Computed values

1. interstitial H atom near the interface of a SiO₂ layer on Si(111), distance to interface 1 = 2.0 Å, in a-SiO₂, CN(O) = 1 at q = +1, CN(Si) = 1 at q = -1: HSE06 (remark: one site in one model; its rebonding leaves an atom further out short of a bond; the defect moves or rebonds away from this site; its depth differs with its charge; this method missed its lab check; includes rebonding) vertical trap level ET − EV(Si) for charge -1 → 0 0.34 eV, Franck-Condon relaxation energy in charge state 0 after the vertical transition from -1 0.63 eV, 1D configuration coordinate offset ΔQ, charge states 0/-1 5.0 amu^½ Å